DFT results

Crystal  Space group  Case  Method  Remark  Result
cyclo[CH2CH2CH2CH2CH2CH2CHCH] adsorbed on Ir(211)  -  -  rev-vdW-DF2  this method missed its lab check  adsorbate binding energy (negative = attractive) -2.38 eV; formation energy w.r.t. CH4(g) + H2(g) 4.48 eV
SiH2(NHtBu)2 adsorbed on fluorinated monoclinic ZrO2(-111), with 18.0 F per nm²  -  adsorbed as the whole molecule, 0.75 per square nanometre  RPBE-D3//r2SCAN+rVV10  not checked against measurements; the surface is metastable, as it has a lower form; a bond of the surface opens  electronic adsorption energy ΔE_ads, exothermic negative -0.94 eV
Ru2Si  Pnma  Ru_i, with one Si atom displaced off-site  r2SCAN  may depend on the cell's size  Ω_rel (supercell size: 192 sites) 20.9 Å³; nearest defect atom–Si distance 2.44 Å; Bader charge of the Ru defect atom 0.01 e
clean (110) surface of tungsten  -  reaction C11H19O2* + H2O → Hthd + OH* at a full inhibitor layer of 2,2,6,6-tetramethyl-3,5-heptanedione (enol) (bound by Hthd → C11H19O2* + ½ H2; 1.3 per nm²), A = 1.48 nm² per cell  optB88-vdW//r2SCAN+rVV10  r2SCAN+rVV10 missed its lab check on layers' densities and losses; a higher saddle may lie on the way  energy barrier with respect to the adsorbed state 0.59 eV; apparent activation energy relative to the separated reactants 0.02 eV
(0001) surface of β-Si3N4 covered by 6.0 NH2 and 6.0 NH per nm²  -  reaction N-HfCl3* + NH3 → N-HfCl2(NH2)* + HCl (co-reactant's ligand exchange; following N-H* + HfCl4 → N-HfCl3* + HCl; the grafted Hf is bonded to one N and three NH2 of the surface), A = 1.50 nm² per surface cell  ωB97M-V//r2SCAN+rVV10  r2SCAN+rVV10 missed its lab check on barriers  activation energy with respect to the adsorbed reactant 1.33 eV; TS energy vs. separated reactants 0.83 eV; reverse activation energy from an intermediate 0.98 eV; Ea,overall incl. desorption (largest energy increase from any state to a later one) 1.71 eV
CH3NCH2* ⟶ CH3NCH* + H* at the Ni-terminated (100) facet of δ-phase Ni2Si (lattice constants b < a < c)  -  -  optB88-vdW//rev-vdW-DF2  not checked against measurements  ΔrE for separately adsorbed species 0.08 eV
Mg at the Mo(001)/TiN(001) coincidence interface  -  0.79 nm² of interface per solute atom, surface cell ratio 8:9, relative rotation 45°, residual TiN strain -0.7% / -0.7%  PBEsol  not checked against measurements; an idealized interface, with no sites tried inside the TiN  E_seg at the most favorable segregation site, relative to a substitutional site in bulk Mo (negative if bound) -0.81 eV
fluorine-doped silicate glass (SiOF) with 7 at% F (Si36F8O68 supercell)  -  one Ar atom, bottleneck of one cell, ring = 8 Si + 8 O, d(bottleneck center–nearest atom) = 2.44 Å in the unperturbed host, guest–host d_min = 2.76 Å for Ar···O  r2SCAN+rVV10  not checked against measurements; the glass is a bond-switching model  activation energy for permeation, from the gas phase to the top of the easiest path through the glass 0.45 eV; migration barrier from the lowest-energy site to the highest saddle point on the most favorable path through the glass 0.71 eV; ZPE correction to the permeation barrier 0.02 eV
ruthenium metal (Ru)  P6_3/mmc  substitutional-interstitial Al-C pair (Al on the Ru site), 3.33 Å pair in a 96-site cell, 3 host atoms common to both first shells, C–Ru coordination number 6  PBEsol on rescaled r2SCAN geometries  not checked against measurements; the interaction reaches far, so further shells and periodic images may matter  binding energy of the complex (positive if association is favoured) 0.170 eV
HfCl4 adsorbed on the hydroxylated (1-102) surface of α-Al2O3 carrying 4.1 terminal and 4.1 bridging OH per nm²  -  adsorbed as the whole molecule, 0.82 per square nanometre  rev-vdW-DF2//r2SCAN+rVV10  not checked against measurements; a bond of the surface opens  electronic adsorption energy ΔE_ads, exothermic negative -2.82 eV
defect complex of an oxygen vacancy and an added nitrogen atom near the a-Al2O3/a-In3GaZn2O8 heterointerface  -  a-In3GaZn2O8 side of interface 2, d = 6.7 Å  r2SCAN  one site in one model; the glass itself may hold the carrier; includes a wider rearrangement of the stack; an unsure charge correction; the same calculation in HSE06 missed its lab check  (+4/+2) charge transition level above the VBM of amorphous In3GaZn2O8 0.66 eV; (+4/+1) charge transition level above the VBM of amorphous In3GaZn2O8 0.71 eV
rutile stannic oxide  P4_2/mnm  Y_Sn, global-minimum configuration found for each charge state  DD-r2SCAN  not checked against measurements  relaxation volume of the defect with charge 0 10.9 Å³